With PET-MAD-S 1.6 (machine-learned potential), we obtain for the Nb_Zr defect in Hf2ZrTiN4 (hafnium zirconium titanium nitride) [P4/mmm] (1 in 4) a substitution energy of 1.42 eV.
Calculations on the Lu_Sc defect (site 2 of 2) in Sc6GeSe2S3 [C2/m] (1 in 18) with r2SCAN yield a substitution energy of 0.02 eV.
With r2SCAN+SOC, we obtain for the Y_Ba defect in Ba4Ca5 intermetallic [I4/mmm] (1 in 12) (remark: doubtful: it includes the strain energy of another functional's geometry) a substitution energy of 0.72 eV.
Calculations on the Al_Ga defect (site 1 of 3) in Ga7Te10 (gallium telluride) [R32] (1 in 14) with HSE06 yield a substitution energy of -0.12 eV.
Calculations on In substituting for Al (next to 1 Au and 3 Ge) in CaAuAl4Ge2 [R-3m] (1 in 16) with PET-OMAD-S (machine-learned potential) yield a substitution energy of 0.36 eV.
With LDA, we obtain for the P_N defect (site 1 of 3) in Al5BN3As3 [P3m1] (1 in 12) (remark: doubtful: it includes the strain energy of another functional's geometry) a substitution energy of 1.66 eV.
Calculations on the Pd_Cu defect (8-fold site) in Sr5Cu3 intermetallic [Fmmm] (1 in 12) with HSE06 yield a substitution energy of -1.43 eV.
Calculations on the Sb_Se defect (site 8 of 10) in Ta2Nb2MoSe10 (tantalum niobium molybdenum selenide) [Cm] (1 in 30) with HSE06+D3(BJ) (remark: doubtful: the cells may differ in a second way, such as a distortion that only some of them made, so their differences needn't come from the stated change) yield a substitution energy of 1.75 eV.
With rev-vdW-DF2, we obtain for the As_Sb defect (next to 4 Ca and 8 Sb) in calcium diantimonide [Fddd] (1 in 16) (remark: doubtful: it includes the strain energy of another functional's geometry) a substitution energy of 0.06 eV.
Calculations on the Si_Sn defect (site 5 of 5) in ordered Sn0.3125Ge0.6875 [Pm] (1 in 10) with r2SCAN yield a substitution energy of -0.13 eV.
Calculations on the W_Si defect (site 2 of 2) in palladium silicide [P31m] (1 in 9) with r2SCAN yield a substitution energy of 3.15 eV.
With HSE06, we obtain for the Sb_Se defect (next to 1 Pt and 2 Ti) in TiPtS2Se2 [Pm] (1 in 8) (remark: doubtful: it includes the strain energy of another functional's geometry) a substitution energy of 1.30 eV.
Calculations on the Ga_Sn defect in Heusler NbNi2Sn (1 in 8) with r2SCAN yield a substitution energy of -0.85 eV.
Calculations on the Mg_Sn defect in Pt2Zn3Sn2 intermetallic [P6_3/mmc] (1 in 12) with r2SCAN+rVV10 yield a substitution energy of -0.33 eV.
Calculations on the Tl_In defect in PdZnIn4 intermetallic [P4/mmm] (1 in 16) with r2SCAN yield a substitution energy of 0.52 eV.
With r2SCAN+SOC, we obtain for the As_Sb defect in Ti10Al3Sb3 (titanium aluminum antimonide) [P-62m] (1 in 6) a substitution energy of -1.04 eV.
With PET-OMat-S (machine-learned potential), we obtain for the Sb_S defect (site 4 of 4) in V2TaMoS8 (vanadium tantalum molybdenum sulfide) [P-6m2] (1 in 24) (remark: doubtful: it includes the strain energy of another functional's geometry) a substitution energy of 2.13 eV.
Calculations on As substituting for Sn (next to 1 Bi and 5 Sb) in Sn5BiSb4 [Fmmm] (1 in 15) with LDA (remark: doubtful: it includes the strain energy of another functional's geometry) yield a substitution energy of 0.22 eV.
Calculations on the Te_Se defect in La5CSe4 [I4] (1 in 12) with HSE06 yield a substitution energy of 1.04 eV.
With r2SCAN, we obtain for the Bi_Ge defect in Zr4AuGe (zirconium gold germanide) [P4/mcc] (1 in 4) a substitution energy of 1.48 eV.
With MACE-MPA-0 (machine-learned potential), we obtain for In substituting for Hf in HfTiTe4 [P2/m] (1 in 4) (remark: doubtful: it includes the strain energy of another functional's geometry) a substitution energy of 2.50 eV.
With r2SCAN+SOC, we obtain for the Zr_Sc defect in Sc4Ru3In intermetallic [P4/mmm] (1 in 16) (remark: doubtful: it includes the strain energy of another functional's geometry) a substitution energy of -0.09 eV.
With rVV10, we obtain for As substituting for Sb (site 1 of 3) in SbTe [P-3m1] (1 in 24) a substitution energy of 0.36 eV.
Calculations on Ni substituting for Ag in MgTiAuAg [F-43m] (1 in 8) with PBEsol yield a substitution energy of -0.18 eV.
With LDA, we obtain for the Ga_In defect (site 1 of 2) in In4BSb5 [Cm] (1 in 12) (remark: doubtful: it includes the strain energy of another functional's geometry) a substitution energy of -0.09 eV.
Calculations on the Br_O defect (next to 2 Cu) in Ba2CuO3 (barium copper oxide) [Immm] (1 in 15) with LDA (remark: doubtful: it includes the strain energy of another functional's geometry) yield a substitution energy of 2.89 eV.
Calculations on the Te_S defect in BeZnS2 (beryllium zinc sulfide) [P-4m2] (1 in 16) with AM05 (remark: doubtful: it includes the strain energy of another functional's geometry) yield a substitution energy of 1.57 eV.
Calculations on N substituting for Se (site 3 of 6) in NbWMoSe6 [Cm] (1 in 18) with PET-OMat-S (machine-learned potential) (remark: doubtful: it includes the strain energy of another functional's geometry) yield a substitution energy of 1.25 eV.
With rev-vdW-DF2, we obtain for the Mg_Te defect (6-fold site) in Te4O9 [R-3] (1 in 8) (remark: doubtful) a substitution energy of 2.08 eV.
Calculations on the Mn_Hg defect in tiemannite (mercury selenide) (1 in 16) with HSE06 yield a substitution energy of -1.40 eV.
With r2SCAN+rVV10, we obtain for the Se_As defect in InGa4P3As2 [I-4m2] (1 in 6) a substitution energy of 0.60 eV.
Calculations on the Sb_Bi defect in Sc4BBi2 [I4/mmm] (1 in 10) with PBEsol yield a substitution energy of -0.45 eV.